Calculated properties

In5AlP3As3 (space group P1), N substituting for P (site 3 of 3), 1 in 6
functional: LDA
remark: doubtful: it includes the strain energy of another functional's geometry
ΔE_sub: 0.08 eV

CuBi₃O₆ (110) surface (space group P2/m), 12.6 Å slab
functional: PBEsol
electron affinity (EA): 4.92 eV

UCd2O5 (space group C2/c), neutral O vacancy (site 3 of 3), 32-atom cell, from the pure elements
functional: PBEsol
E_form: 3.21 eV

Au₂Ag (space group Fddd), point defect Cd(Ag), 1/8 substitution
functional: HSE06
N(E) within ~0.4 eV of EF: 0.246 states/eV per atom

SrFeO₂Cl (space group C2/m), neutral point defect Vac(O) (3-fold site), 30-site supercell
functional: r²SCAN+rVV10
remark: not the ground state
net magnetic moment of the simulation cell (spin only): 28 Bohr magnetons
largest on-site spin moment: 3.888 Bohr magnetons

RbSr₂BiO₅ (100) surface (space group Immm), 8.5 Å slab
functional: MS-PBEl
electron affinity (EA): 2.38 eV

Mg₂Si (dimagnesium silicide) (space group Pnma), (001) slab, 16.0 Å slab
functional: r²SCAN+D4
N(E) within ~0.2 eV of EF: 0.143 states/eV per atom

Mo4TeSe2S5, sheet
functional: TASK
remark: doubtful
electron affinity (EA): 3.67 eV

Ag2TeS2Se (space group Cmc21), (010) surface, 4.2 Å film
functional: MS1
E_vac − E_VBM: 5.12 eV

BiSb₃Se₆ (space group P2₁/m)
functional: MACE-MPA-0 (machine-learned potential)
ΔEf: -0.29 eV per atom

Sr₂GeTe₄ (space group Ama2), neutral point defect Vac(Te) (site 1 of 3), 28-site supercell
functional: HSE06
largest atomic shift in the host crystal: 0.508 angstrom

In₂Sn₅ (100) surface (space group Immm), 6.7 Å slab
functional: WC
work function φ: 3.98 eV

CaMgGe (space group P4/nmm)
functional: revPBE0
computed electronic band gap: 1.20 eV

PbSrHfS₄ (space group Cmmm)
functional: LDA
remark: doubtful: it includes the strain energy of another functional's geometry
ΔEf: -1.42 eV per atom

MnFe₃PtNi₃ (100) surface (space group Imm2), 8.9 Å slab
functional: HISS
remark: doubtful: it includes the strain energy of another functional's geometry
γ_surf: 1.45 J/m^2

Ti2Sn2SSe7 (space group Cm), sheet, 2 layers
functional: rVV10
cleavage energy Ecl: 0.41 J/m^2